Simulation summary

Crystal & Symmetry & Functional & Bulk modulus [GPa] \\
\hline
Pb2Sn2SeS3 & I4/mmm & PET-MAD-S 1.6 (machine-learned potential) & 54 \\